Calculated properties

[DFT-r2SCAN] YMg2Pd4Zn in R-3m: modulus of elasticity in shear = 17.4 GPa, Young's modulus (Y) = 49.2 GPa, Poisson ratio = 0.42, crystal density = 7.73 g/cm3, incompressibility K = 99.4 GPa, universal anisotropy = 7.6